Computed values

With HSE06, we obtain for molecular N2 trapped interstitially in an amorphous In/Ga/Zn oxide, In:Ga:Zn = 1:1:2 (site beside a cavity, molecular N2 when q = 0, no metal–N bond at either end, n-type limit with E_F at the CBM, vs. N2 gas) (remark: a learned potential made the glass; not checked against measurements; without dispersion; one site in one model; includes a lasting rearrangement of the glass) a defect formation energy, q = 0 of 1.40 eV.

Calculations on GaN, layered hexagonal, buckling suppressed by constraint, Sc dopant on 16.7% of cation sites (in-plane cell vectors of the wurtzite phase's (0001) plane scaled by +1% biaxial strain, one special quasi-random Ga40Sc8N48 cell) with r²SCAN+rVV10 (remark: not checked against measurements) yield a lattice parameter a of 3.267 Å and a lattice parameter c of 4.851 Å.

With r²SCAN+rVV10 + SOC, we obtain for a vacancy of Mo beside an adatom of H in free-standing monolayer 2H-MoTe2 (remark: the same atoms are lower as another defect; such values missed their lab check) a (0/-) level relative to the valence band maximum of 0.64 eV, a (0/-) level's depth below the conduction band minimum of 0.39 eV, a vacuum-referenced (0/-1) charge transition level of -4.30 eV, a (-/2-) level relative to the valence band maximum of 1.32 eV, a (-/2-) level's depth below the conduction band minimum of -0.29 eV and a vacuum-referenced (-1/-2) charge transition level of -3.62 eV.

Calculations on a C atom (bonded to H, 2 C and Co; one of 5 alike) of intact adsorbed CoCp(CO)2 on bare Ir(111) (coverage 0.98 per nm²) with PBEsol ΔSCF on r²SCAN+rVV10 geometries (remark: its lab check passed, but had no case like this; partly dissociated, with a bond stretched by over 18%; at best metastable, as a reacted form is lower) yield a C 1s BE (vs. E_F, one-point calibration to experiment) of 284.43 eV.

With r²SCAN+rVV10, we obtain for the band of the bend of CH bonded to two C (mixed with the bend of CH bonded to two C and Hf; the 7th highest in wavenumber of 7 such; 2 modes per cell) at the reacting site after the step O-H* + Hf(MeCp)2Me(OMe) → O-Hf(MeCp)2(OMe)* + CH4 on hydroxylated alpha-Al2O3 (0001) carrying 15.3 × 10¹⁴ bridging OH/cm² (1.4 nm² supercell) (remark: not checked against measurements; the product may have lower forms) an IR intensity per cell with the field normal to the surface of 65 km/mol.

Calculations on gaseous In(NMe2)3 (name: tris(dimethylamido)indium) with ωB97M-V//ωB97X-D3(BJ) yield a contribution of nitrogen 2p atomic orbitals to the molecular orbital that loses an electron on vertical ionization of 76 %, a contribution of hydrogen 1s atomic orbitals to the molecular orbital that loses an electron on vertical ionization of 18 % and a root-mean-square orbital radius r_rms of the electron removed by vertical ionization of 1.9 Å.

Calculations on the Cl–Cr pair (neutral atoms, isolated) (most stable electronic state found, E = 0 for the dissociated atoms) with scalar-relativistic ωB97M-V (remark: not checked against measurements) yield an interatomic potential at 1.1 Å of 44.22 eV, an interatomic potential at 1.2 Å of 28.48 eV, an interatomic potential at 1.3 Å of 17.78 eV, an interatomic potential at 1.4 Å of 10.55 eV, an interatomic potential at 1.5 Å of 5.520 eV and an interatomic potential at 1.6 Å of 1.913 eV.

With PBEsol (partly with r²SCAN force constants) + T-matrix and Boltzmann transport, we obtain for an interstitial O atom (O_i) in ZB GaAs (1E20 defects/cc, defect charge -2, free-carrier scattering off) (remark: the same calculation in r2SCAN missed its lab check on dopants that give free carriers; the defect's scattering is probably a little low) a suppression of the phonon thermal conductivity at 300 K of 44 % and a defect-induced thermal resistivity at 300 K of 21 m K/kW.

With PBE0-D3(BJ)/SMD//B3LYP-D4 with no outer waters and a literature proton hydration energy, we obtain for the aqueous conversion of SiF(OH)3 and H2O into the SiF(OH)4⁻ anion and H⁺ (remark: the same calculation in ωB97M-V/SMD missed its lab check; the method's mean absolute error on like measurements is 4.1 log units) a dissociation constant (pKa, 25 °C) of 12.3.

Calculations on one H2 molecule in Si22C22O33H66 model of organosilicate glass (SiCOH) with a methyl-to-silicon ratio of 1 (single-cell bottleneck, center-to-nearest-atom distance 2.02 Å in the pristine glass, closest gas–glass approach 2.34 Å between H and H) with r²SCAN+rVV10 (remark: not checked against measurements; the glass is a bond-switching model) yield an activation energy for permeation, from the gas phase to the top of the easiest path through the glass of 0.06 eV, an activation energy for diffusion, from the most stable site to the top of the easiest path through the glass of 0.18 eV and a ZPE correction to the permeation barrier of 0.08 eV.

With RPBE ΔSCF on r²SCAN+rVV10 geometries, we obtain for a C atom (bonded to 2 H, O and C) of intact adsorbed EtOH on adsorbate-free Ru(0001) (adsorbed at a surface density of 0.99 × 10¹⁴ per cm²) (remark: not checked against measurements) a core-level C 1s binding-energy shift (relative to C bonded to 2 H, O and C in gaseous EtOH, after adding the adsorbate-free surface's work function) of -1.13 eV.

With binary-encounter-Bethe (BEB) theory on Hartree-Fock orbitals with an ωB97M-V threshold, we obtain for gaseous GaMe2(NMe3) (name: dimethyl(trimethylamine)gallium) (remark: not checked against measurements) a total ionization cross section at an incident electron energy of 8 eV of 0.688 Å², a total ionization cross section at an incident electron energy of 10 eV of 1.25 Å², a total ionization cross section at an incident electron energy of 12 eV of 2.01 Å², a total ionization cross section at an incident electron energy of 15 eV of 3.49 Å², a total ionization cross section at an incident electron energy of 20 eV of 7.60 Å² and a total ionization cross section at an incident electron energy of 30 eV of 13.7 Å².

With r²SCAN ΔSCF, we obtain for As on Ge's site next to a vacancy of O in rutile GeO2 [P42/mnm] (charge +1, atom: Ge with 5 O at 1.79 to 1.89 Å, 2.1 Å from the defect) (remark: such values missed their lab check) a Ge 2p core-level shift relative to the perfect crystal of 0.49 eV, an initial-state term of ΔE_B(Ge 2p) (defective minus perfect crystal) of 0.71 eV and a screening contribution to the Ge 2p binding-energy shift with respect to the pristine crystal of -0.22 eV.

Calculations on gaseous RuO3 (name: ruthenium trioxide) with binary-encounter-Bethe (BEB) theory on Hartree-Fock orbitals with an ωB97M-V threshold (remark: not checked against measurements; Hartree-Fock's electronic state may differ from DFT's) yield a peak value of the total electron ionisation cross-section Q_ion of 7.37 Å² and an energy of the electron-impact ionisation cross-section maximum of 103 eV.

With PBEsol (partly with r²SCAN force constants) + T-matrix and Boltzmann transport, we obtain for an interstitial Li atom (Li_i) in B4 ZnO (defect charge +1, conc. 1E20 cm-3, temp. 300 K, relaxation-time approx., w/o free-carrier scattering) (remark: the same calculation in r2SCAN missed its lab check on dopants that give free carriers; the defect's scattering is probably a little low) a frequency at which the cumulative κ_L reaches 50% of its total of 1.8 THz and a phonon MFP Λ at κ_cum/κ_L = 50% of 160 nm.

With ωB97M-V/SMD//B3LYP-D4 with 12 explicit outer waters, we obtain for the reaction [Cd(H2O)7]²⁺ + F⁻ ⇌ [CdF(H2O)5]⁺ + 2 H2O in aqueous solution (remark: this method missed its lab check; the method's mean absolute error on like measurements is 1.8 log units) a decadic logarithm of the complexation constant at 25 °C of 1.4 and a standard Gibbs free energy of reaction at 25 °C of -8.3 kJ/mol.

With r²SCAN+rVV10 on r²SCAN geometries, we obtain for one impact of a neutral 15 eV Ar atom on monoclinic HfO2(-111) after fluorination to a coverage of 18.3 F/nm² (incident along the normal, on a line that passes 1.14 Å from F 1.0 Å above the top and 1.30 Å from Hf 0.5 Å below the top, slab at 0 K, at the moment of the greatest force on the projectile) (remark: not checked against measurements; one trajectory, not a mean) a potential energy V (zero for the slab at rest with the projectile far away) of 3.67 eV.

Calculations on the gas-phase dissociation InMe3(PMe3)⁻ (in loosely held pieces) → InMe2(PMe3)⁻ + CH3 with ωB97M-V//ωB97X-D3(BJ) (remark: not checked against measurements; the ion is at best metastable; a dipole-bound anion wouldn't show in this basis) yield an E_diss at 0 K of 1.76 eV.

Calculations on the reaction Cl* + H* → HCl(g) (recombinative desorption) at two neighbouring rebonded atoms at a step's foot (Si-Cl and Ge-H) on rebonded SB-stepped Si(001)-2×1 surface (otherwise bare) (surface cell area 4.73 nm²) with RPBE//r²SCAN+rVV10 (remark: r2SCAN+rVV10 missed its lab check on barriers; a structure isn't fully relaxed; no saddle was found; the steps were kept buckled, though a level form with spins is lower in some methods) yield an E_act of 1.94 eV.

Calculations on rutile-type TiO2 ((110) film clamped to the lattice of SnO2, space group Ima2) with r²SCAN+rVV10 (remark: not checked against measurements) yield a ΔE_strain relative to the unstrained structure of 282.3 meV per formula unit, a mean in-plane stress (positive for tension) of 17.9 GPa, a strain applied to the film plane via the basal-plane lattice parameter (tension positive) of 3.56 % and an in-plane film strain due to the mismatch in c (positive if tensile) of 8.48 %.

With ωB97M-V/SMD//B3LYP-D4, we obtain for the third transition state in the aqueous cleavage of the Ge-Ge bond of Ge(GeH3)(OH)2-GeH3 (a cluster model of germanium) by water (3 further explicit waters, in pure water, associative path; at this point: 2 H transfers) an IAO atomic charge at the Ge centre of 1.34 e and a leaving-germanium IAO charge of -0.33 e.

With r²SCAN+rVV10 on r²SCAN geometries, we obtain for an excess Li atom in non-crystalline Si4O5N2 (q = 0, mean over supercells) (remark: not checked against measurements; a learned potential made the glass; charge or spin leaves the guest in some cells) a diffusion barrier for 10 Å of travel starting at the global-minimum site of 1.26 eV.

With RPBE//r²SCAN+rVV10, we obtain for the reaction Hf(CH3)2* + F* + Al(CH3)3(g) → Hf(CH3)3* + AlF(CH3)2(g) at a top Hf atom (originally bonded to 6 F) on amorphous HfF4 (1.39 nm² cell) (remark: not checked against measurements; one site of one small amorphous model) a ΔE_uptake of the ligand of 1.00 eV.

Calculations on a C atom (bonded to 2 H and C, and to Si of the surface; one of 2 alike) of intact adsorbed C2H4 on pristine CoSi2(111) terminated by a complete Si–Co–Si triple layer (adsorbed at a surface density of 0.91 × 10¹⁴ per cm²) with r²SCAN ΔSCF on r²SCAN+rVV10 geometries (remark: its lab check passed, but had no case like this) yield a C 1s BE (vs. E_F, one-point calibration to experiment) of 283.47 eV.

Calculations on the band of the Ta-O stretch of OH bonded to Ta (mixed with the bend of OH bonded to Ta; the lower in wavenumber of 2 such; one mode per cell) on amorphous Ta2O5 with 4.7 OH per nm² (1.3 nm² cell) with rev-vdW-DF2 (remark: not checked against measurements; one small patch, and a learned potential made the glass; less sure, as it couples to atoms that were held) yield an IR intensity per cell with the field normal to the surface of 24 km/mol.

Calculations on o-ZrRuP (r2SCAN-relaxed structure, b < a < c) with HSE06 yield an areal ballistic conductance for transport normal to the (001) plane of 0.455 ×10¹⁵ S/m², an areal ballistic conductance for transport normal to the (100) plane of 0.383 ×10¹⁵ S/m², an areal ballistic conductance for transport normal to the (010) plane of 0.408 ×10¹⁵ S/m², an areal ballistic conductance for transport normal to the (110) plane of 0.371 ×10¹⁵ S/m², an areal ballistic conductance for transport normal to the (101) plane of 0.434 ×10¹⁵ S/m² and an areal ballistic conductance for transport normal to the (011) plane of 0.430 ×10¹⁵ S/m².

Calculations on the transition-state structure for C diffusing into RhAl(110) (Al/Rh termination) (between the most stable absorbed states of C at depths ≤ 2.15 Å and 2.15–4.3 Å, at 1.3 atoms/nm²) with rev-vdW-DF2 yield a maximum displacement of the host atoms of 0.49 Å and a host-lattice strain energy of 1.64 eV.

Calculations on one Nb atom on free-standing monolayer 1H-MoS2 with two neighbouring S vacancies in the upper face (where it lands from below) with r²SCAN+rVV10 yield a Bader effective charge of Nb, positive for electron loss of 1.17 e, a site-projected moment of Nb (Hirshfeld scheme) of 2.59 Bohr magnetons, a total magnetic moment of 5 Bohr magnetons, a nearest-neighbor Nb–S distance of 2.43 Å and a nearest-neighbor Nb–Mo distance of 3.16 Å.

Calculations on dissociative electron ionisation of an isolated InFCl2 molecule into InFCl⁺, atomic chlorine and 2 outgoing electrons with B2GP-PLYP-D3(BJ)//ωB97X-D3(BJ) (remark: not checked against measurements) yield a minimum energy thermochemically required for the reaction at 0 K of 12.11 eV.

Calculations on wz-AlN with Sc on 25% of all cation sites, ordered into alternate cation layers along c (fully relaxed Al36Sc12N48 supercell, single-domain) with PBEsol yield a piezoelectric strain coefficient d33 of 13.3 pm/V, a piezoelectric strain coefficient d31 of -5.2 pm/V, a piezoelectric strain coefficient d15 of -3.5 pm/V and a d33,f (clamped film, along c) of 8.04 pm/V.

With rev-vdW-DF2, we obtain for HCHO(ads) on the mixed Sc–Si termination of ScSi(010) (unit cell edges c < a < b) a change in zero-point energy upon adsorption of 0.03 eV, a total net Bader charge summed over the adsorbate atoms of -1.10 e, a ΔWF on adsorption, 1.16 nm² per adsorbate of 0.63 eV and a wavenumber of the stiffest harmonic adsorbate mode of 2673 1/cm.

With r²SCAN+rVV10//rev-vdW-DF2, we obtain for adsorbed SiH3N(C(CH3)(NCH3))(CH3) on δ-Ni2Si(100) (Ni termination, lattice parameters b < a < c) (remark: the same calculation in rev-vdW-DF2 missed its lab check; some starts fell apart, so it may be short-lived) an adsorption energy E_ads (negative = bound) of -3.22 eV and a formation energy ΔE_f with respect to gaseous CH4, NH3, SiH4 and H2 of 1.65 eV.